TaNbO5 (P21/m), (010) surface, 7.7 Å film
functional: PBE
remark: doubtful: it includes the strain energy of another functional's geometry
surface energy: 0.6 J/m²